Calculated properties

ordered Ga₀.₇₅In₀.₂₅N (space group R3̄m), under 20 GPa | PBEsol | volume: 9.4 Å³/atom